First-principles data

* CrCdSe2(11-20) slab (space group R3m), thickness t = 8.3 Å: PBEsol γ_surf 0.33 J/m^2
* Janus SnSSe (space group P3m1), atomically thin sheet, layer count 4: r²SCAN+D3(BJ) (remark: doubtful) conduction band minimum below the vacuum level 5.09 eV
* Cd5SeTe4 (space group R3m), Bi_Te defect (site 1 of 4), on 1 of 16 sublattice sites: LDA (remark: doubtful: the moment doesn't fit the electron count, so bands are partly filled on this k-mesh) computed highest occupied to lowest unoccupied eigenvalue gap 0.000 eV
* MoN (molybdenum mononitride) (space group P63/mmc), neutral V_N defect, N-rich case, periodic cell with 32 atoms: PBE formation enthalpy 1.23 eV
* Zn2Cd2S3Se (space group P3m1), neutral Cd_Zn defect (site 3 of 4), 48-atom simulation cell, with respect to the elemental phases: PBE+D3 (remark: doubtful: it includes the strain energy of another functional's geometry) formation enthalpy 0.25 eV
* ZnHgCdTe3(100) slab (space group Imm2), thickness t = 4.5 Å: HSE06@PBE computed band gap 2.33 eV
* TiTaSi4 (space group F222), (110) surface, 8.3 Å film: PBE density of states N(E) averaged over approximately EF ± 0.2 eV 0.570 states/eV per atom
* Ge3Hf3N8 (space group C2): LDA mh* (harmonic average over directions) 0.858 m_0
* ZnSnO3 (zinc tin trioxide) (space group C2/m), (001) facet, thickness t = 17.4 Å: PBE VBM depth below vacuum 7.65 eV
* GeSiO4 (space group Cmmm), neutral V_Ge defect, in-plane biaxial strain of +1.6%, (001)-oriented ({001} in the tetragonal setting), supercell size 24 atoms, elemental reference states: LDA (remark: doubtful: it includes the strain energy of another functional's geometry) formation enthalpy 10.71 eV
* MnFeNi (space group I4mm), (110) surface, 6.9 Å film: PBEsol magnetic moment 1.41 Bohr magnetons per atom
* WAs2 (tungsten diarsenide) (space group C2/m): PBEsol (remark: doubtful: it includes the strain energy of another functional's geometry) E_f -0.05 eV/atom
* Ga2PSb (space group C2): PBE lattice parameter a 5.853 angstrom, cell length b 5.840 angstrom, unit-cell parameter c 5.894 angstrom, ρ 4.816 g cm⁻³, nearest-neighbor distance averaged over all atoms 2.496 angstrom, mean separation ⟨d⟩ between antimony and its 4 closest neighbors 2.632 angstrom
* Zn2Cd3MgO6 (space group P3m1): PBE+D3(BJ) (remark: doubtful: it includes the strain energy of another functional's geometry) ΔH_mix relative to Mg2ZnO3 (P-3m1) and Cd2ZnO3 (P-3m1) 19.31 meV per atom
* IrRu(110) slab (space group P4/mmm), thickness t = 7.7 Å: PBE γ_surf 3.03 J/m^2
* ZrSSe (space group P3m1), atomically thin sheet, layer count 2: HSE06@PBE (remark: doubtful: the k-mesh, or the interpolation on it, may be too coarse) conduction band minimum below the vacuum level 4.76 eV